Simulation summary

Si₂H₆ adsorbate on Mo(110) precovered with acetylacetonate (acac) at an areal density of 2.3 nm⁻², 1.75 nm² cell, acac: acetylacetonate / rev-vdW-DF2 (remark: it may split as it lands; the layer has a lower arrangement that the search missed) / q_ads (Bader): -0.69 e / adsorption-induced work function shift Δφ: -0.06 eV / highest harmonic vibrational frequency of the adsorbate: 2142 cm⁻¹